Q: What does DFT-PBEsol give for tetragonal Cs2CuAuCl2Br4 (I4/mmm, No. 139) (remark: without LO-TO splitting)?
A: The highest optical phonon frequency at Γ is 379 1/cm.